Calculated properties

DFT-PBEsol gives Pd2MnNiO4 (C2/m) a density of states within about 0.2 eV of the Fermi level of 0.506 states/eV per atom, a spin polarisation near the Fermi level of -9.93 % and a largest spin moment on one atom of 2.483 μB.
LAK predicts that zirconium titanium nickel silicide (ZrTi2NiSi4) (Pm, monoclinic) (remark: doubtful: the average over energy may be far from the value at the Fermi level itself, and can even change the other way) has a density of states within about 0.2 eV of the Fermi level of 0.493 states/eV per atom.
vdW-DF predicts that FeMnSSe (R3m, rhombohedral) (biaxially strained by +2.4% in the (10-10) plane, cell otherwise fixed) (remark: doubtful) has a density of states within about 0.2 eV of the Fermi level of 0.484 states/eV per atom and a spin polarisation near the Fermi level of 55.14 %.
DFT-PBEsol gives titanium tungsten chromium carbide (TiWCr2C2) (P4mm, tetragonal) (+1.5% strain along [110], no Poisson relaxation) a density of states within about 0.2 eV of the Fermi level of 0.610 states/eV per atom, an energy relative to the unstrained cell of 4.380 meV/atom and a uniaxial stress, positive in tension of 8.826 GPa.
revTPSS predicts that V2GeO (Cmmm, orthorhombic) (under an applied pressure of 16 GPa) has a density of states within about 0.2 eV of the Fermi level of 0.490 states/eV per atom.
DFT-PBEsol predicts that the Co-Cu compound CoCu4 (R-3m, rhombohedral) has a density of states within about 0.2 eV of the Fermi level of 0.569 states/eV per atom, a spin polarisation near the Fermi level of -45.73 % and a largest spin moment on one atom of 1.631 μB.
DFT-PBE gives TaNbWC3 (I4mm) a density of states within about 0.2 eV of the Fermi level of 0.396 states/eV per atom, a Drude plasma energy (mean over directions) of 7.019 eV, a Drude plasma energy (in the basal plane) of 7.775 eV, a Drude plasma energy (along c) of 5.185 eV, a resistivity times mean free path, ρλ (mean over directions) of 7.237 10⁻¹⁶ Ω m² and a resistivity times mean free path, ρλ (in the basal plane) of 6.195 10⁻¹⁶ Ω m².
DFT (r2SCAN) gives NbMoCu6 (P-6m2) a density of states within about 0.2 eV of the Fermi level of 0.841 states/eV per atom.
DFT-PBEsol predicts that the Rh-Al compound RhAl3 (Pm-3m, cubic) has a density of states within about 0.2 eV of the Fermi level of 0.314 states/eV per atom, a mean Fermi velocity of 6.170 10⁵ m/s, a shear modulus (Hill average) of 50.24 GPa, a Young's modulus (Hill average) of 135.2 GPa, an elastic constant C11 of 213.6 GPa and an elastic constant C12 of 112.1 GPa.
revPBE predicts that the Ru-Co-Al compound RuCoAl2 (I4/mmm, tetragonal) has a density of states within about 0.2 eV of the Fermi level of 0.503 states/eV per atom.
DFT-PBE predicts that SrRuO3 (P4/mbm) has a density of states within about 0.2 eV of the Fermi level of 0.454 states/eV per atom and a largest spin moment on one atom of 1.068 μB. Measurements on SrRuO3 (perovskite, Pnma) find an ordered moment of 1.4 μB (for Ru, neutron diffraction).
DFT (r2SCAN) predicts that Au2AgIn (Amm2) has a density of states within about 0.2 eV of the Fermi level of 0.299 states/eV per atom.
DFT-PBE predicts that WNb2CN2 (Immm, orthorhombic) has a density of states within about 0.2 eV of the Fermi level of 0.498 states/eV per atom.
DFT-PBEsol gives rocksalt LaP (Fm-3m, cubic) (remark: doubtful) a density of states within about 0.2 eV of the Fermi level of 0.113 states/eV per atom.
DFT (LDA) predicts that hexagonal close-packed Ru has a density of states within about 0.2 eV of the Fermi level of 0.831 states/eV per atom.
DFT-PBEsol predicts that barium palladium antimonide (BaPd2Sb2) (P4/mmm, tetragonal) has a density of states within about 0.2 eV of the Fermi level of 0.399 states/eV per atom.
DFT-PBE gives SnCSi (Cm, monoclinic) a density of states within about 0.2 eV of the Fermi level of 0.179 states/eV per atom.
r2SCAN+rVV10 gives PtPb2 (P-3m1) a density of states within about 0.2 eV of the Fermi level of 0.445 states/eV per atom and a mean Fermi velocity of 9.988 10⁵ m/s.
PBE+D3(BJ) gives BiSbSeTe2 (Imm2, orthorhombic) a density of states within about 0.2 eV of the Fermi level of 0.616 states/eV per atom.
DFT (r2SCAN) gives titanium gallium aluminum carbide (Ti6GaAlC2) (P4/mmm, tetragonal) a density of states within about 0.2 eV of the Fermi level of 0.566 states/eV per atom.
DFT (r2SCAN) predicts that GeV3C3Sn (P3m1, trigonal) has a density of states within about 0.2 eV of the Fermi level of 0.593 states/eV per atom.
DFT-PBE gives cobalt ruthenium silicide (CoRu3Si4) (Pm, monoclinic) (+1.5% strain along [100], no Poisson relaxation) a density of states within about 0.2 eV of the Fermi level of 0.616 states/eV per atom, a spin polarisation near the Fermi level of -3.78 %, a largest spin moment on one atom of 0.505 μB, an energy relative to the unstrained cell of 3.299 meV/atom and a uniaxial stress, positive in tension of 5.476 GPa.
PW91 gives platinum nickel germanide (PtNiGe2) (P21/m, monoclinic) a density of states within about 0.2 eV of the Fermi level of 0.349 states/eV per atom.
DFT-PBE predicts that Ti4CN3 (Cmmm, orthorhombic) (under biaxial strain of +0.5% in the (100) plane) has a density of states within about 0.2 eV of the Fermi level of 0.377 states/eV per atom, an energy relative to the unstrained cell of 0.834 meV/atom and a mean in-plane stress, positive in tension of 2.849 GPa.